Task: estimate the DFT-PBE result for In2 P3 Tl1 in I4̄m2 (remark: doubtful).
Answer: elastic constant C44 36.31 GPa, Poisson's ratio (Hill average) 0.288, longitudinal speed of sound in a polycrystal 4.101 km/s, transverse speed of sound in a polycrystal 2.239 km/s and elastic Debye temperature 247.3 K

Task: estimate the PET-OMAD-S (machine-learned potential) result for Hf1 Mo2 Ta1 in P4/mmm.
Answer: elastic constant C44 31.64 GPa, Poisson's ratio (Hill average) 0.396, longitudinal speed of sound in a polycrystal 4.065 km/s, transverse speed of sound in a polycrystal 1.685 km/s and elastic Debye temperature 220.7 K

Task: estimate the PET-OMat-S (machine-learned potential) result for C1 Ta1 in P6₃mc.
Answer: elastic constant C44 57.83 GPa

Task: estimate the PET-OMAD-S (machine-learned potential) result for Cd1 S6 Te2 Zn7 in P3m1.
Answer: elastic constant C44 22.02 GPa

Task: estimate the SevenNet-0 (machine-learned potential) result for Hf8C5 in R-3m.
Answer: elastic constant C44 71.63 GPa

Task: estimate the MACE-MPA-0 (machine-learned potential) result for HfTaSi2 in P4/mmm.
Answer: elastic constant C44 39.53 GPa, Poisson's ratio (Hill average) 0.266, longitudinal speed of sound in a polycrystal 4.823 km/s, transverse speed of sound in a polycrystal 2.723 km/s and elastic Debye temperature 345.8 K

Q: What does PET-MAD-S 1.6 (machine-learned potential) give for Mo1 N2 Ti1 in P6̄m2?
A: The elastic constant C44 is 170.8 GPa.

Task: estimate the DFT (LDA) result for beta-brass (CuZn) in Pm-3m.
Answer: elastic constant C44 105.2 GPa and Poisson's ratio (Hill average) 0.380
As measured, it has a C44 of 82.4 GPa (single crystal) and a Poisson's ratio of 0.356 (298 K, adiabatic, Hill average of single-crystal elastic constants, ultrasonic).